Computed values

PdSi2 (space group Fm-3m) | DFT-r2SCAN (remark: elastically unstable) | crystallographic density D_x 5.63 g/cm³
AuSn (space group Cmcm) | DFT-r2SCAN | crystallographic density D_x 11.8 g/cm³ [experimental value: AuSn (P63/mmc): density 11.833 g/cm³ (287.8 K, specific gravity of alloy at this composition)]
Ta2O5 (space group C2) | DFT-r2SCAN | crystallographic density D_x 9.34 g/cm³ [experimental value: Ta2O5 (β (orthorhombic)): density 8.18 g/cm³ (296 K)]
Ge2AsS2 (space group C2/m) | r2SCAN+rVV10 (remark: elastically unstable) | crystallographic density D_x 3.99 g/cm³
MnAuZn2 (space group Fm-3m) | DFT-r2SCAN (remark: elastically unstable) | crystallographic density D_x 10.7 g/cm³
LaCu2InSn (space group P4/nmm) | DFT-r2SCAN | crystallographic density D_x 7.76 g/cm³
Ag3InF6 (space group R-3c) | DFT-r2SCAN (remark: elastically unstable) | crystallographic density D_x 5.83 g/cm³
Fe5Co (space group P-3m1) | DFT-r2SCAN | crystallographic density D_x 8.11 g/cm³
Ba2Pd3In4Sn (space group P-4m2) | DFT-r2SCAN | crystallographic density D_x 7.54 g/cm³
Rb3Nb2Br9 (space group P63/mmc) | r2SCAN+rVV10 | crystallographic density D_x 4.39 g/cm³
MgHf2ZrRh4 (space group R-3m) | DFT-r2SCAN (remark: elastically unstable) | crystallographic density D_x 10.9 g/cm³
ordered PbZr0.4Ti0.6O3 (space group Pmm2) | DFT-r2SCAN | crystallographic density D_x 7.76 g/cm³
ordered ScTiGe0.5Si0.5 (space group P4mm) | DFT-r2SCAN | crystallographic density D_x 4.31 g/cm³
Sr2Pt4Al3Si (space group P-4m2) | DFT-r2SCAN | crystallographic density D_x 9.13 g/cm³
CsYGeCl6 (space group P312) | r2SCAN+rVV10 | crystallographic density D_x 2.70 g/cm³
BaSr2 (space group Pnma) | DFT-r2SCAN | crystallographic density D_x 2.87 g/cm³
Na2Bi5AuO11 (space group P4/mbm) | DFT-r2SCAN | crystallographic density D_x 8.32 g/cm³
Fe2O(BO3) (space group Pmc2_1) | r2SCAN+U | crystallographic density D_x 4.49 g/cm³
AuZn2Ga8 (space group C2/m) | DFT-r2SCAN | crystallographic density D_x 7.20 g/cm³
Sr2P7Br (space group P2_13) | DFT-r2SCAN | crystallographic density D_x 3.24 g/cm³
LaNi2SnSb (space group P4/nmm) | DFT-r2SCAN | crystallographic density D_x 8.21 g/cm³
CuFe2Ti3(PO4)6 (space group P1) | r2SCAN+U | crystallographic density D_x 3.37 g/cm³
CsVF5 (space group C2/c) | r2SCAN+U | crystallographic density D_x 3.53 g/cm³
YSeS (space group Immm) | DFT-r2SCAN | crystallographic density D_x 4.61 g/cm³